Formula	Method	Remark	Reaction enthalpy at 298 K [eV]
tungsten film growth reaction WCl6(g) + 3 CH3CH(CH3)OH(g) → W(s) + 3 CH3C(CH3)O(g) + 6 HCl(g)	ωB97M(2) with measured sublimation enthalpies	the same calculation in ωB97M-V missed its lab check	2.09
nickel film growth reaction Ni(CH2CHCH2)2(g) + 3 N2H4(g) → Ni(s) + 6 HCN(g) + 8 H2(g)	ωB97M-V with measured sublimation enthalpies	this method missed its lab check	3.47